Calculated properties

r2SCAN+rVV10 run on Zr2TiSnN4Cl4 (Fmm2) finished: m_e* = 0.83 m0